beta1-Cu$_3$Al [No. 225] by vdW-DF-C09 => density of states within about 0.4 eV of the Fermi energy 0.263 states/eV per atom
Hf2Ti6C5 [Cm], Ta substituting for Hf (4-fold site), 1 in 4 by optB88-vdW => density of states within about 0.4 eV of the Fermi energy 0.485 states/eV per atom
magnesium cadmium tin selenide (MgCd$_2$Sn$_2$Se$_5$) [No. 8] by rMS-RPBEl => density of states within about 0.4 eV of the Fermi energy 0.058 states/eV per atom
Li2MgNi3H9 [P-3m1] by LAK => density of states within about 0.4 eV of the Fermi energy 0.136 states/eV per atom